Q: What does r2SCAN+rVV10 give for rs-Ga₀.₇₅Sc₀.₂₅N doped with 6.25% O (anion-site basis) and containing 2.08% compensating cation vacancies (cation-site basis) (fully relaxed, single Ga₃₅Sc₁₂N₄₅O₃ SQS) (remark: not checked against measurements)?
A: The cell parameter a is 4.288 angstrom.

Q: What does r2SCAN + Landauer transport give for S substituting for Sc at the Σ3 (112)[1-10] symmetric tilt grain boundary in L12 Al3Sc (segregant areal density 1.22 nm^-2) (remark: this method missed its lab check on pure metals' clean boundaries; may not be converged)?
A: The solute contribution to the specific grain boundary resistance is 0.18 fΩ m², the area-normalized resistance is 1.96 fΩ m², the average probability of electron reflection is 52.4 % and the Landauer conductance per unit area is 0.2674 ×10¹⁵ S/m².

Task: estimate the r2SCAN+rVV10 result for one H2S molecule on free-standing pristine hexagonal bilayer SiO2 (remark: r2SCAN+rVV10 missed its lab check on the few such cases measured).
Answer: permeation transition-state energy relative to the gas phase 2.04 eV, energy of the physisorbed state relative to the separated adsorbate and surface -0.165 eV, adsorption energy in the well inside the pore (vs. free gas, negative if bound) 0.293 eV, Ea for membrane permeation (from the physisorbed state) 2.20 eV and E(highest point of passage) − E(well inside the opening) 1.74 eV

Task: estimate the RPBE//rev-vdW-DF2 result for Co(CH3N(CH3)CH2CHN(CH3)CH3)Cl adsorbed on Co(0001) (remark: the same calculation in rev-vdW-DF2 missed its lab check).
Answer: formation energy relative to Co(s), CH₄(g), NH₃(g), HCl(g) and H₂(g) 7.87 eV

Q: What does HSE06 on r2SCAN geometries give for an O atom (bonded to 2 In and 1 Ga; to 3 In and 1 Ga without the defect; 2.22 Å from the defect) at an O vacancy (charge +2; the missing O was bonded to 2 In and 1 Ga; nearest metals In at 2.2 Å, Ga at 2.7 Å, Zn at 2.7 Å, In at 2.7 Å and Zn at 3.0 Å) in amorphous In-Ga-Zn-O (In:Ga:Zn = 2:1:1) (remark: such values missed their lab check; a learned potential made the glass)?
A: The NQCC C_Q for ¹⁷O is -4.29 MHz.

Task: estimate the DD-PBE0 result for Cl on O's site in amorphous In-Ga-Zn oxide (In:Ga:Zn = 4:1:1) (at an O site originally bonded to Zn at 1.96 Å, In at 2.09 Å, In at 2.14 Å, In at 2.20 Å, Fermi level at the conduction band minimum, against ½Cl2 and ½O2) (remark: a learned potential made the glass; not checked against measurements; one site in one model; the ion has left its site, so it's more like an interstitial near a neutral vacancy; includes a lasting rearrangement of the glass).
Answer: formation energy at charge -1 3.33 eV

Q: What does HSE06 (partly with r2SCAN force constants) + T-matrix and Boltzmann transport give for a Cl_C center in 4H-silicon carbide (4H structure, h site of the C sublattice, defect charge +3, 1 × 10^20 defects per cm³, scattering by free carriers omitted, mean over directions) (remark: the same calculation in r2SCAN missed its lab check on dopants that give free carriers; the defect's scattering is probably a little low; from a small supercell, whose images affect the defect strongly)?
A: The relative reduction in κph (300 K) is 49 % and the defect contribution to the thermal resistivity at 300 K is 2.1 m K/kW.

Q: What does HISS + one-dimensional multiphonon theory with HSE06 coupling give for a Rhᵢ center in baddeleyite-type hafnia (spin-polarized, total moment 1 μB at charge state 0 and 0 μB at charge state -1) (remark: one charge is never the lowest (negative U); a lower electronic state was found; one vibration describes it poorly; such values missed their lab check badly, and real capture can be far faster)?
A: The direct multiphonon electron capture cross-section at 300 K, charge state 0 is 2.9e-16 cm².

Task: estimate the hybrid DFT (HSE06) result for ZrNiSi (space group No. 62) (r²SCAN meta-GGA geometry, axes labelled c, a, b from longest to shortest).
Answer: G/A (ballistic) across (111) 0.0655 ×10¹⁵ S/m²

Q: What does hybrid DFT (HSE06) give for a N_O center in hafnon (hafnium silicate) (charge +3, spin 1, about C1 symmetry, nucleus: Si with 4 O at 1.58 to 1.77 Å, 2.4 Å from the atom with the most spin) (remark: this charge is never the stable one; a lower, rearranged state exists; the isotropic part lacks core polarization)?
A: The ²⁹Si isotropic hyperfine coupling constant is -20.7 MHz and the ²⁹Si dipolar hyperfine coupling T (A∥ = a_iso + 2T) is -2.33 MHz.

Q: What does DFT-PBEsol give for polar orthorhombic (Pca21) ZrO2 with Gd on 6.25% of the cation sites and Nb on 6.25% of the cation sites (stress-free, one quasi-random Zr28Gd2Nb2O64 cell, uniform polarization reversal with the polar and spacer layers swapping roles) (remark: the same calculation in r2SCAN+rVV10 missed its lab check; real films switch at far lower fields)?
A: The Ec,int from the path's maximum slope, forward direction is 8.5 MV/cm and the intrinsic coercive field for backward switching, from the steepest slope of the energy path is 9.2 MV/cm.

Task: estimate the rev-vdW-DF2 result for the band of the N-H stretch of hydrogen-bonded NH bonded to three Ga (6 modes per cell) on GaN(10-10), with one F on each top Ga and one H on each top N (1.0 nm² cell).
Answer: intensity-weighted average harmonic wavenumber 3257 1/cm